* Mo in Im-3m, step along [010] on the (100) surface, unreconstructed, one layer high, from the vicinal (901) surface with terraces 14.1 Å wide: PBEsol decrease in step formation energy per step period upon structural relaxation 117 meV, number of missing neighbors within 3.25 Å per step period, in excess of those of the terraces 1, step-edge repeat length 3.13 angstrom, ledge height 1.56 angstrom